DFT results

| crystal | space group | system | method | remark | configurational energy (C2 ordering taken as zero) [meV/atom] |
|---|---|---|---|---|---|
| Hf4TeSe3 | Cc, No. 9 | Cc ordering, 50% unlike pairs | PBEsol | - | -4.182 |
| Cu2CdSnS2Se2 | P1, No. 1 | P1 ordering, 67% unlike pairs | PET-MAD-S 1.6 (machine-learned potential) | - | 7.395 |
| Mg2Cd2TeSe3 | Pm, No. 6 | - | HSE06 | - | 1.141 |
| KAlSeS | P-1, No. 2 | P-1 ordering, 43% unlike pairs | SCAN | doubtful: it includes the strain energy of another functional's geometry | -0.796 |
| Cu2ZnSnS2Se2 | P1, No. 1 | P1 ordering, 67% unlike pairs | vdW-DF-cx | doubtful: it includes the strain energy of another functional's geometry | -2.510 |
| Zn2Ge2PAs3 | Fmm2 | - | r2SCAN | - | 27.24 |
| ZrTiN2 | C2/m | - | mBEEF | doubtful: it includes the strain energy of another functional's geometry | -9.177 |
| Be2Si2P3As | Pm | P1 order with 50% unlike pairs | r2SCAN | - | 81.43 |
| SrAu2GeS2Se2 | P2_12_12, No. 18 | P21212 ordering, 46% unlike pairs | PBEsol | doubtful: it relaxed to a cell whose proportions differ from the given one's by over 8% | -10.26 |
| Li2Al2SeS3 | Amm2, No. 38 | P1 ordering, 50% unlike pairs | optB88-vdW | doubtful: it includes the strain energy of another functional's geometry | 126.3 |
| La-Pd-Au-Ag compound La2PdAuAg4 | P1, No. 1 | P1 ordering, 33% unlike pairs | SOGGA | doubtful: it includes the strain energy of another functional's geometry | 5.566 |
| magnesium cadmium telluride (MgCd2Te3) | C222, No. 21 | C222 ordering, 13% unlike pairs | PBEsol | - | -1.299 |